compound & space group & system & functional & zero-phonon energy for electron capture at a centre of charge -1 [eV] & relaxation energy E$_{rel}$ (electron capture, initial charge -1) [eV] & average phonon energy for electron capture in charge state -1 [meV] & lower bound on the electron–phonon coupling strength (Huang–Rhys S) for electron capture at defect charge -1 & classical ΔE$_b$ for nonradiative electron capture at charge -1 [eV] & PL band maximum ħω_max for radiative capture of a CBM electron in charge state -1 [eV] \\
\hline
Al$_3$GaP$_4$ & P$\bar{4}$3m, #215 & Li$_{Al}$ center, an ordered alloy & DD-RSH-CAM & 1.57 & 0.41 & 37 & 11.1 & 0.82 & 1.16 \\